Computed values

Formula  Symmetry  Case  Functional  Remark  Result
BaCa2RhO5  Immm  -  r2SCAN meta-GGA  without LO-TO splitting  highest optical phonon frequency at Γ 744 cm⁻¹
tetragonal Os2Ge3  P-4c2  -  a fit to the RPA's screening (on r²SCAN's bands)  -  reciprocal screening length 1.44 Å⁻¹
Pb(OH)I  Pnma  -  r²SCAN, averaged at 300 K, over all directions  -  average effective mass of holes 1.33 m_0
Y5AuTe4  I4/m  (100) surface  r2SCAN meta-GGA  -  specific surface energy 0.72 J m⁻²
YGe2  Cmmm  -  r2SCAN meta-GGA  -  ρ 6.07 g/cm^3; signed distance to the hull of all other phases (positive above) 75 meV/atom; cohesive energy (E_coh) 4.57 eV/atom; electronic density of states at the Fermi level N(EF) 0.28 per eV per atom
ScHfN2  R-3m  -  r2SCAN meta-GGA  -  ρ 9.10 g/cm^3; signed distance to the hull of all other phases (positive above) -3 meV/atom; cohesive energy (E_coh) 7.10 eV/atom; electronic density of states at the Fermi level N(EF) 0.22 per eV per atom
triclinic potassium fluorotrioxochromate(VI)  P1  -  BSE on r²SCAN  -  oxygen K-edge XANES linear dichroic signal 6.35 Mb; BSE depth of the lowest-energy O K-edge XAS peak below the CBM 4.8 eV
monoclinic tellurium pentoxide  P21  -  Boltzmann equation in the hybrid HSE06  -  wave-like tunneling fraction of κL at room temperature from the Boltzmann transport equation with HSE06 3.35 %; max/min LTC anisotropy at room temperature (DFT-HSE06 + BTE) 2.96; smallest principal value of the HSE06 BTE lattice thermal conductivity tensor at room temperature 2.89 W m⁻¹ K⁻¹; average frequency-normalised phonon broadening at room temperature at the HSE06 level 1.5 %; orientation-averaged phonon thermal conductivity at room temperature calculated with the HSE06 hybrid functional 6.14 W m⁻¹ K⁻¹
rhombohedral stannum indium sulfide  R3m  -  HSEsol  -  atomic volume 23.0 Å³/atom
hexagonal Y9Mg4Co  P63/mmc  -  r2SCAN meta-GGA  -  ρ 4.00 g/cm^3; signed distance to the hull of all other phases (positive above) -12 meV/atom; cohesive energy (E_coh) 3.57 eV/atom; electronic density of states at the Fermi level N(EF) 0.67 per eV per atom
cubic GdCu6O8I  Fm-3m  -  Boltzmann equation in r²SCAN+U  -  proportion of κ_lat due to intermode phonon tunnelling at room temperature (Boltzmann transport, r²SCAN+U) 3.00 %; mean relative phonon linewidth at room temperature (BTE, r2SCAN+U) 1.10 %
monoclinic ordered Sr1.5Ca0.5NCl  Cm  -  HSE06 hybrid DFT  -  calculated direct gap Eg^dir 2.98 eV